First-principles data

hexagonal Au2Sb [P6_3/mmc], (11-20) face, film 8.3 angstroms in thickness by r²SCAN+SOC -> work function 4.78 eV
Pd3AuSn [C2/c], (001) surface, 4.6 Å film by r2SCAN -> work function 4.95 eV
rhombohedral PtRu6 [R-3m], (11-20) face, film 5.4 angstroms in thickness by r²SCAN+SOC -> work function 4.71 eV
ZrPdAg [I4mm], (110) surface, 12.3 Å film by r2SCAN -> work function 4.25 eV
rhombohedral Mo2W3 [R-3m], (0001) face, film 9.1 angstroms in thickness by MS-PBEl -> work function 4.01 eV
monoclinic cobalt thiophosphate (CoPS3) [C2/m], atomically thin sheet, 1-layer by rev-vdW-DF2 -> work function 4.93 eV
cubic CoMn3 [Fm-3m], (1 1 0) face, film 4.0 angstroms in thickness by PBEsol (remark: doubtful) -> work function 4.74 eV
GeSbTe3, sheet by HSE06 -> work function 5.10 eV
trigonal Ge2Ir2LaMg [P-3m1], (10-10) face, film 3.7 angstroms in thickness by PBEsol -> work function 4.55 eV
L12 Pt3Sn, (3 1 1) face, film 4.8 angstroms in thickness by HSE06 -> work function 5.00 eV
tetragonal Ir4Ru5 [I4/mmm], (1 0 0) face, film 8.0 angstroms in thickness by r2SCAN -> work function 4.43 eV
monoclinic C6MoTa4V [C2/m], (1 0 0) face, film 9.3 angstroms in thickness by SG4 -> work function 4.00 eV
AgFeY3, slab model of the (010) surface, ca. 8 Å thick, in the ordered crystal's own setting, outermost Ag sites occupied by Zn by PBEsol -> work function 2.97 eV
HfZr4C5 [I4/mmm], (110) surface, 9.3 Å film by r²SCAN+SOC -> work function 3.96 eV
Au5Al, (10-10) film, about 13 Å thick ({11-20} on the underlying hexagonal axes) by PBEsol (remark: doubtful) -> work function 5.05 eV
orthorhombic Ge3Pd2 [Pnma], (0 0 1) face, film 6.3 angstroms in thickness by r²SCAN+SOC -> work function 4.49 eV